formula & symmetry & case & theory & remark & result \\
\hline
gas-phase dissociative electron attachment e⁻ + Al(OiPr)3 → Al(OiPr)2 + OiPr⁻ & - & - & PBE0-D3(BJ)//ωB97X-D3(BJ) & not checked against measurements & thermochemical threshold energy at 0 K 3.10 eV \\
adsorbed WCl on Si-terminated tetragonal WSi$_{2}$(112) & - & - & rev-vdW-DF2 & this method missed its lab check & formation energy (against W(s), HCl(g) and H2(g)) -1.04 eV \\
reaction Ru(dmbd)(CO)3(g) + 3 [AlH(CH3)2]2(g) → RuAl6(s) + dmbd(g) + 3 CO(g) + 6 CH3(g) + 6 CH4(g) & - & dmbd: 2,3-dimethylbutadiene & ωB97M(2) with measured sublimation enthalpies and rev-vdW-DF2's formation energy of the solid & the same calculation in ωB97M-V missed its lab check & reaction enthalpy at 298 K 9.17 eV \\
appearance of Cl⁺ from gaseous LaCl$_{2}$ under electron impact (co-products: LaCl + 2 e⁻) & - & - & r2SCAN-D4//ωB97X-D3(BJ) & not checked against measurements; a ground state's spin is unsure & thermochemical threshold energy at 0 K 18.24 eV \\
gas-phase dissociative electron attachment e⁻ + SnMe3(SiH3) → SnMe3 + SiH3⁻ & - & - & CCSD(T)//ωB97X-D3(BJ) & not checked against measurements & thermochemical threshold energy at 0 K 1.51 eV \\
Si(GeH$_{3}$)(OH)$_{2}$-H + HF$_{2}$⁻ (aqueous Si-H cleavage, SiGe cluster model) & - & associative attack at 1 molar etchant, with 3 more water molecules included explicitly & ωB97M-V/SMD//B3LYP-D4 & this method missed its lab check; the change with temperature is unreliable & Gibbs energy barrier at 80 °C (largest rise from the reactants or any minimum reached first) 64.7 kJ/mol; log10 of the Eyring rate per bond in s⁻¹ (80 °C, 1 mol/L of etchant) 3.3 \\
added Cu atom in a-SiO$_{2}$ & - & q = -1, average of the lowest-energy sites of the cells & DFT-r2SCAN & a learned potential made the glass & Bader charge of Cu 0.12 e; net spin moment 0 μB \\
free pair of neutral strontium and indium atoms & - & best candidate found for the electronic ground state & scalar-relativistic r2SCAN & - & energy of the next electron configuration found above the lowest (2.4 Å apart) 0.95 eV; energy of the next electron configuration found above the lowest (2.6 Å apart) 0.57 eV; energy of the next electron configuration found above the lowest (2.8 Å apart) 0.23 eV \\
elementary step Si$_{3}$H$_{8}$* + * → SiH$_{3}$SiH$_{2}$SiH$_{2}$* + H* on NbSi$_{2}$(10$\bar{1}$2) with Si termination & - & - & harmonic transition-state theory on r2SCAN+rVV10//rev-vdW-DF2 & the same calculation in rev-vdW-DF2 missed its lab check on barriers; it probably has a faster way to split & log10 of the forward rate constant in s⁻¹ (200 °C) 12.8; log10 of the forward rate constant in s⁻¹ (300 °C) 12.9; log10 of the forward rate constant in s⁻¹ (400 °C) 12.9; log10 of the backward rate constant in s⁻¹ (300 °C, per site at unit coverages) 5.5; log10 of the reaction probability per collision from the gas (300 °C) 0.0 \\
single Cu adatom on the Mo(110) surface alloy with 25 at.% Au in the outermost layer & - & - & transition-state theory on r2SCAN+rVV10 & not checked against measurements; the added element's arrangement is assumed & rate per path of hopping in the easiest direction (25 °C) 570 s⁻¹; rate per path of hopping in the easiest direction (100 °C) 48000 s⁻¹; rate per path of hopping in the easiest direction (250 °C) 7.5e+06 s⁻¹; rate per path of hopping in the easiest direction (400 °C) 1.2e+08 s⁻¹ \\
gas-phase dissociation Mo(NtBu)(NMe2)⁻ → Mo(NMe2) + NtBu⁻ & - & - & ωB97M-V//ωB97X-D3(BJ) & not checked against measurements & dissociation energy at 0 K 5.20 eV \\
the gas-phase dissociation HfO2 → HfO + O & - & - & CCSD(T)//ωB97X-D3(BJ) & not checked against measurements & bond dissociation energy at 0 K 5.31 eV \\
substitutional As on the Rh site 0.8 Å below the Si-terminated (011) surface of MnP-type RhSi & - & lattice parameters b < a < c, As moves off the lattice site on relaxation & RPBE on rescaled rev-vdW-DF2 geometries & the same calculation in rev-vdW-DF2 missed its lab check on pure metals; metastable, as the impurity lies lower away from the site & substitution energy (As taken from gaseous AsH3 minus 3/2 H2, Rh returned to solid Rh) 1.50 eV \\
tetragonal (P42/nmc) HfO2 with Al on 12.5% of the cation sites and compensating vacancies on 3.12% of the O sites & - & stress-free, one quasi-random Hf28Al4O62 cell & HSE06 on r2SCAN+rVV10 geometries & not checked against measurements; the tetragonal cell is distorted, and is tetragonal only on average & calculated band gap (counting any defect levels) 5.89 eV \\
hydroxylated monoclinic HfO2(-111), with 2.3 terminal OH and 2.3 bridging OH per nm² & - & C atom (bonded to 2 H and 2 C; one of 2 alike) of intact adsorbed trimethyl(pyrrolidino)silane, coverage 0.76 per nm² & PBEsol ΔSCF on r2SCAN+rVV10 geometries & its lab check passed, but had no case like this & core-level C 1s binding energy (from the vacuum level of the adsorbate-free surface, calibrated to one measured line) 290.02 eV \\
B-Ta2O5 & C2/c & interstitial P & DFT-r2SCAN & - & Bader charge of the P atom (defect charge +5) 3.86 e; Bader charge of the P atom (defect charge +3) 2.61 e; Bader charge of the P atom (defect charge -1) 0.19 e; Bader charge of the P atom (defect charge -3) -0.88 e \\
amorphous Si$_{3}$N$_{4}$ with surface densities of 4.3 NH$_{2}$ and 4.3 NH per nm² & - & chlorotrimethylsilane adsorbed, 1.16 nm² supercell, gas pressure 10 Pa & transition-state theory on r2SCAN+rVV10 & not checked against measurements; one patch of a glass that a learned potential made; the slab has a lower form & log10 of the equilibrium fractional coverage by the intact molecule, ignoring reactions (250 °C) -7.5 \\
rock-salt MgO supercell with 1 of its 16 Mg atoms replaced by Be & - & (001) film at -1% biaxial strain, space group Cm, pseudocubic axes a ≤ b, single domain at 0 K and fixed strain & DFT-PBEsol & the same calculation in r2SCAN+rVV10 missed its lab check; r2SCAN+rVV10 misses the rise in permittivity seen in real (Be,Mg)O films & mean static permittivity 10.4; static permittivity normal to the film 11.5; static permittivity along a 9.91; static permittivity along b 9.91; static permittivity along c 11.5 \\
CF adsorbed on Si0.5Ge0.5(100)-(2×1), with one H on each dimer atom & - & coverage 0.82 per nm², reacted: CHF (with H from the surface, on Ge and Si) & HSE06-D3//r2SCAN+rVV10 & not checked against measurements; one random arrangement of the alloy & reactive adsorption energy from the gas (negative if exothermic) -3.88 eV \\
surface-bound AlCl on the (111) facet of copper & - & in-plane cell area 0.9 nm² & rev-vdW-DF2 & - & work function (1.1 per nm²) 5.25 eV; mean Bader charge per adsorbate (1.1 per nm²) 0.80 e; work function (6.7 per nm²) 4.68 eV; mean Bader charge per adsorbate (6.7 per nm²) 0.56 e; work function (10.0 per nm²) 5.08 eV; mean Bader charge per adsorbate (10.0 per nm²) 0.60 e \\
gas-phase reaction V(NtBu)Et3 → V(NtBu)Et2 + Et & - & - & a collision-limit estimate on ωB97M(2)//PBE0-D3(BJ) & not checked against measurements & log10 of an upper bound on the high-pressure rate constant in s⁻¹ (200 °C) -7.1; log10 of an upper bound on the high-pressure rate constant in s⁻¹ (300 °C) -2.4; log10 of an upper bound on the high-pressure rate constant in s⁻¹ (400 °C) 0.8 \\
tetragonal polymorph of HfO$_{2}$ (P42/nmc) with cerium replacing 6.25% of the host cations & - & ε$_{xx}$ = ε$_{yy}$ = -2% referred to the polar phase's (111) plane, this phase's own lowest-energy orientation, one SQS realization, Hf$_{30}$Ce$_{2}$O$_{64}$ & r2SCAN+rVV10 & the tetragonal cell is distorted, and is tetragonal only on average & mean Bader charge of Ce 2.42 e; mean Bader charge of Hf 2.73 e; mean Bader charge of O -1.35 e \\
free pair of neutral tellurium and platinum atoms & - & lowest-energy state found, μ > 0 for Pt(δ+) polarity & scalar-relativistic r2SCAN & - & dipole moment (1.5 Å apart) 0.13 D; dipole moment (1.6 Å apart) 0.36 D; dipole moment (1.8 Å apart) 0.47 D; dipole moment (2 Å apart) 0.40 D; dipole moment (2.2 Å apart) 0.31 D \\
Mo$_{5}$Si$_{3}$(110) slab & I4/mcm & outer planes as cut: Mo2Si2/Mo2/Si/Mo2 at depths of 0.0/1.4/2.3/2.4 Å, axes: 9.7 × 9.7 × 4.9 Å & r2SCAN+rVV10//rev-vdW-DF2 & not checked against measurements & surface energy (at mid-range chemical potentials) 2.87 J/m2 \\